Calculated properties

1. Sr5N2S2 in C2/m, (010) surface, 9.7 Å film: optB88-vdW (remark: doubtful: it includes the strain energy of another functional's geometry) γ_surf 0.74 J m⁻²
2. Al8CuRu3 in Immm, (010) slab, film 4.2 angstroms in thickness: r²SCAN+SOC (remark: doubtful: it includes the strain energy of another functional's geometry) γ_surf 1.74 J m⁻²
3. Cr5Mo4 in I4/mmm, (110) slab, film 12.6 angstroms in thickness: DFT-LDA (remark: doubtful: it includes the strain energy of another functional's geometry) γ_surf 3.20 J m⁻²
4. Nb3Ru in Cmcm, (110) surface, 10.4 Å film: r2SCAN meta-GGA γ_surf 2.96 J m⁻²
5. Ta3W2Mo in Cmmm, (010) surface, 13.6 Å film: PET-OMAD-S (machine-learned potential) γ_surf 3.00 J m⁻²
6. CrV2Ti in P4/mmm, (110) slab, film 4.1 angstroms in thickness: PET-OMat-S (machine-learned potential) γ_surf 2.16 J m⁻²
7. Zr2ZnAl in I4/mmm, (100) surface, 8.6 Å film: HISS (remark: doubtful: it includes the strain energy of another functional's geometry) γ_surf 1.77 J m⁻²
8. Pd8Mo in I4/mmm, (100) slab, film 8.2 angstroms in thickness: SevenNet-0 (machine-learned potential) γ_surf 1.51 J m⁻²